Calculated properties

non-crystalline In–Ga–Zn oxide with [In]:[Ga]:[Zn] = 1:1:4, Zn atom (neighbours O at 1.91, 1.99 and 2.06 Å; H at 1.69 Å; nearest metal Zn at 2.89 Å; 1.69 Å from the defect) at an O vacancy holding one H (charge +1; as H on metal; the missing O was bonded to 1 In and 3 Zn; nearest metals Zn at 1.7 Å, Zn at 1.9 Å, In at 2.2 Å, Zn at 2.5 Å and Ga at 3.6 Å) | r²SCAN (remark: such values missed their lab check; a learned potential made the glass) | ⁶⁷Zn C_Q 35.2 MHz | electric field gradient asymmetry parameter 0.27
substitutional In impurity at a lattice site 4.5 Å beneath the (111) surface of Pd | rev-vdW-DF2 | In height above the topmost atoms of the clean surface -4.48 Å | off-site displacement of In 0.03 Å | d_min(In–Pd) 2.77 Å | net charge on indium (Bader partitioning) 0.83 e | maximum host-atom displacement 0.07 Å
a-InGaZnO4 model prepared by cooling at 3 K/ps, O atom (neighbours Ga at 1.88 Å (which has 4 O), Ga at 1.92 Å (3 O), Zn at 1.98 Å (4 O), Zn at 2.19 Å (4 O); 2.12 Å from the defect) at an O vacancy (charge 0; the missing O was bonded to 1 In, 1 Ga and 1 Zn; nearest metals Ga at 1.5 Å, Zn at 1.8 Å, In at 1.8 Å, In at 3.4 Å and Zn at 3.4 Å) | r²SCAN (remark: such values missed their lab check; a learned potential made the glass) | ¹⁷O NMR quadrupolar coupling parameter C_Q 2.96 MHz | electric field gradient asymmetry parameter 0.38
gas-phase reaction Zr(MeCp)2Me(OMe) → Zr(MeCp)2HMe + HCHO | PBE0-D3(BJ) (remark: not checked against measurements) | 298 K reaction enthalpy 240.3 kJ mol⁻¹ | ΔS_rxn at 298 K and 1 bar 158 J/(mol K)
AsO⁻ + H dissociation channel of electron attachment to an isolated As(O)H molecule | CCSD(T)//ωB97X-D3(BJ) (remark: not checked against measurements) | thermochemical reaction threshold ΔE(0 K) 1.26 eV
an adlayer of atomic I on Si-terminated ZrSi2(021) (axes c < a < b), 0.92 nm² cell | rev-vdW-DF2 | work function for an areal density of 1.1 adsorbates per nm² 4.74 eV | Bader net charge per adsorbed species (mean) at 1.1/nm² -0.44 e | work function for an areal density of 2.2 adsorbates per nm² 4.54 eV | Bader net charge per adsorbed species (mean) at 2.2/nm² -0.44 e | work function for an areal density of 3.3 adsorbates per nm² 4.34 eV | Bader net charge per adsorbed species (mean) at 3.3/nm² -0.43 e
V_O+2H near the interface of a-SiO2 on a-InGaZnO4 (model 2), 0.5 Å deep in a-InGaZnO4, measured from interface 2 | r²SCAN (remark: one site in one model; the defect moves or rebonds away from this site; a lower structure may be missing; the passivant doesn't stay bonded at the defect; binding against interstitial H probably comes from the glass's unlike sites, not an attraction; a nearby site is lower; a lower state of another sort isn't counted; includes a wider rearrangement of the stack; an unsure charge correction; not checked against measurements) | interstitial-H binding energy (positive if bound) relative to 2 separate H_i 5.0 Å into amorphous SiO2, Fermi energy at the a-InGaZnO4 gap center 0.42 eV
indium monophosphide [F-43m], stretched along [110], otherwise unconstrained | PBEsol (remark: the same calculation in r2SCAN missed its lab check) | ideal tensile strength σ_ideal at the first Cauchy stress maximum 10.3 GPa
vdW heterojunction of 1L PtSe2 on 1L GaSe with antiparallel AbbA-BaC stacking order, stacking listed bottom to top, anions in uppercase, layers strained to a common in-plane lattice constant | rev-vdW-DF2 with spin-orbit coupling (remark: not checked against measurements) | computed E_g 1.02 eV
aqueous conversion of [ZnCl3(H2O)]⁻ (tetrahedral, singlet) to [ZnCl3]⁻ (trigonal planar, singlet), atom balance closed with H2O(liq) | ωB97M-V/SMD//B3LYP-D4 with no outer waters (remark: not checked against measurements) | Gibbs energy change under standard-state conditions at 25 °C 17.7 kJ mol⁻¹
methyl-functionalized amorphous SiO2 (model of SiOCH) with 2.8 Si-CH3/nm² and 1.4 OH/nm², H2 adsorbed on a full inhibitor layer of bis(dimethylamino)dimethylsilane (bound by SiMe2(NMe2)2 + H* → SiC4H12N* + C2H7N; 0.7 per nm²), 1.45 nm² supercell | optB88-vdW//r2SCAN+rVV10 (remark: r2SCAN+rVV10 missed its lab check on layers' densities and losses; one patch of a glass that a learned potential made; the slab may have a lower form) | molecular adsorption energy, E(surface + molecule) − E(surface) − E(molecule) -0.08 eV
sinoite (disilicon dinitride oxide), Al_Si–H_i center, charge 0, C1 symmetry, local vibrational mode: the 2nd highest of 2, mostly of atoms other than the defect's H, in a phonon gap | HSE06 at r2SCAN's lattice (remark: its lab check passed, but had no case like this; may lie within the host's longitudinal optical band) | wave number within the harmonic approximation 824 cm-1
Cu (single atom) / free-standing pristine 1L 1T-HfS2, at the first-order saddle point of the penetration path | r2SCAN+rVV10 | distance from the sheet's mid-plane 0.38 Å | Bader partial charge of copper 0.29 e | minimum Cu–S distance 2.12 Å | minimum Cu–Hf distance 2.45 Å | energy penalty for distorting the sheet 2.61 eV
HF2⁻-induced splitting of GeCl2(OH)-OGeH3 (GeO2 model cluster) at its Ge–O bond under aqueous conditions, 3 extra explicit H2O, [etchant] = 1 M, associative pathway | LC-ωPBE-D3(BJ)/SMD//B3LYP-D4 (remark: this method missed its lab check; the change with temperature is unreliable) | log10 of the reaction rate per bond in 1/s from the Eyring equation at 80 °C with 1 M etchant 5.2
clean NiAl(110) surface, etch step CH3F(g) → CH3 (on 1 Al and 2 Ni) + F (on 1 Al) (CH3F breaking its C-F bond), 0.92 nm² surface cell | r2SCAN+rVV10 | TS Bader partial charge on the reacting C atom 0.09 e | TS Bader partial charge on the reacting F atom -0.80 e
hydroxylated (1-102) surface of α-Al2O3 with OH coverages of 4.1 nm⁻² (terminal) and 4.1 nm⁻² (bridging), surface O atom (bonded to 4 Al; 2.3 Å below the surface's top heavy atom; one of 10 alike) | r2SCAN+rVV10 | shortest O–Al bond length 1.88 Å | longest O–Al bond length 2.01 Å